transition-state theory on HSE06-D3(BJ)//r2SCAN+rVV10 gives the reaction N-Ta(NMe2)4* + NH3 → N-Ta(NH2)(NMe2)3* + HNMe2 (co-reactant's ligand exchange; following N-H* + Ta(NMe2)5 → N-Ta(NMe2)4* + HNMe2; the grafted Ta is bonded to one NH of the surface) on beta-Si<sub>3</sub>N<sub>4</sub> (0001) surface, 6.0 NH<sub>2</sub>/nm² + 6.0 NH/nm² (1.50 nm² slab cell) (remark: r2SCAN+rVV10 missed its lab check on barriers) a log10 of the rate of crossing the barrier in s⁻¹ (from the gas at 1 Torr, per free site, 100 °C) of -6.6, a log10 of the rate of crossing the barrier in s⁻¹ (from the gas at 1 Torr, per free site, 200 °C) of -4.9, a log10 of the rate of crossing the barrier in s⁻¹ (from the gas at 1 Torr, per free site, 300 °C) of -3.7, a log10 of the rate of crossing the barrier in s⁻¹ (from the gas at 1 Torr, per free site, 400 °C) of -2.9, a log10 of the rate constant of crossing the barrier in s⁻¹ (from the adsorbed state, 100 °C) of -0.8 and a log10 of the rate constant of crossing the barrier in s⁻¹ (from the adsorbed state, 200 °C) of 1.7.
DD-PBE0 on HSE06 geometries gives the W<sub>i</sub> defect in monoclinic HfO<sub>2</sub> (charge +3, spin 1/2, about C1 symmetry, nucleus: O with 1 W at 2.03 Å and 3 Hf at 2.14 to 2.22 Å, 2.03 Å from the atom with the most spin) an isotropic ¹⁷O hyperfine coupling a of -0.03 MHz, an axial ¹⁷O hyperfine coupling b (A∥ = a + 2b) of -4.53 MHz, a quadrupole coupling eQVzz/h of ¹⁷O of -2.55 MHz and a net spin on the atom (in its Voronoi cell) of 0.036 electrons.
B3LYP-D4/C-PCM gives the aqueous cleavage of the Si-O bond of Si(OSiH3)2(OH)-OH (a cluster model of SiO2) by H3PO4 (3 further explicit waters, etchant at 1 mol/L, associative path) (remark: this method missed its lab check) a Gibbs energy rise at 25 °C (between the two points that set ωB97M-V's barrier) of 53.7 kJ/mol.
r2SCAN+rVV10 predicts that Ag_4 cluster on the clean TiC(100) surface (without surface reaction) (remark: this method missed its lab check) has an energy of the heaped or upright form less the flat-lying form of -0.06 eV.
scalar-relativistic r2SCAN predicts that an isolated pair of neutral Y and Ba atoms (lowest electronic state found, classical scattering by the repulsive part of the potential, Ba striking Y at rest, by laboratory energy) (remark: not checked against measurements) has a nuclear stopping cross section (at 254 eV) of 719 eV Å², a nuclear stopping cross section (at 763 eV) of 1320 eV Å², a nuclear stopping cross section (at 2545 eV) of 2340 eV Å² and a nuclear stopping cross section (at 7634 eV) of 3730 eV Å².
a mean-field microkinetic model on rev-vdW-DF2 (worse than guessing on published processes) gives thermal ALD of iridium on Ir(111) with IrH(PF<sub>3</sub>)<sub>4</sub> as the precursor, followed by O<sub>2</sub> and then NH<sub>3</sub> (doses: 10 Pa for 2 s then 100 Pa for 10 s then 100 Pa for 10 s, with 5 s purges) (remark: this model missed its lab check; etching; that may be false, as this functional puts deposition too far uphill; the outcome rests on a by-product's vapour pressure, which is very unsure; etching may be this functional's error) a net Ir growth per cycle (400 °C) of -6.6 atoms/nm².
ωB97X-D3(BJ) predicts that the gas-phase abstraction Ru(cymene)(tmm) + H → Ru(cyclo[C(CH(CH3)2)CHCHC(CH2)CHCH])(tmm) + H2 (cymene: p-cymene, tmm: trimethylenemethane) has an activation entropy at 298 K and 1 bar (from separated reactants, doublet path) of -101.2 J/(mol K) and a zero-point contribution to the activation enthalpy (from separated reactants, doublet path) of -6.0 kJ/mol.
r2SCAN+rVV10 gives monoclinic ZrO<sub>2</sub> (P21/c) with Y on 6.25% of its metal sites, 1.56% of its O sites vacant as charge compensation and an extra 1.56% vacant without it (fully relaxed, single Zr<sub>30</sub>Y<sub>2</sub>O<sub>62</sub> SQS) (remark: not checked against measurements) a mean static permittivity (at fixed strain) of 19.4, a mean optical permittivity of 4.99, a lowest principal static permittivity (at fixed strain) of 16.4, a middle principal static permittivity (at fixed strain) of 20.0 and a highest principal static permittivity (at fixed strain) of 21.8.